crystal  symmetry  theory  computed electronic band gap [eV]
YZrGe  P4/nmm  HISS+SOC  0.00